Computed values

amorphous SiO_x network with stoichiometry x = 1.5 (represented by Si44O66), reaction Si-O + NH3 → Si-NH2 + H-O of one molecule with one Si-O bond, transition state for attack on a representative 1.63 Å Si–O bond, attacked Si coordinated by 4 O, leaving O by 2 Si at 156° to that bond
functional: r²SCAN+rVV10
remark: the glass is a bond-switching model
imaginary wavenumber ν̃‡ with the spectator glass atoms fixed: 127 1/cm
internuclear distance r between the attacked silicon and the leaving oxygen: 2.50 Å
Si–N_mol distance at the attacked Si: 1.86 Å
distance between the attacking molecule's nitrogen and the transferring hydrogen: 1.10 Å
internuclear distance r from the migrating H to the leaving-group O: 1.45 Å